Computed values

Formula	Space group	System	Functional	Result
ScNbSi	Pnma, No. 62	-	PBEsol	bulk modulus 126 GPa
Co₂₀TaSe₄₂	P3̄, No. 147	(101̄0) surface plane, spin-restricted	r2SCAN+rVV10	surface energy 0.93 J/m2